DFT-r2SCAN predicts that Mn-for-Si substitutional defect at the coincidence heterointerface between C54 TiSi₂(001) and N-terminated wurtzite AlN(0001̄) (minimum-energy site, area per solute 0.79 nm², surface cells matched 4:9, θ = 0.1°, ε(AlN) = 2.5% and 1.9%, a < b < c convention) (remark: an idealized interface, with no sites tried inside the AlN) has a shortest Mn-Si distance from the solute of 2.53 Å, a shortest Mn-Ti distance from the solute of 2.75 Å, a Bader charge of the Mn solute of 0.46 e, a Hirshfeld magnetic moment of the Mn solute of 3.44 μB and a Voronoi volume of the Mn solute of 15.9 Å³.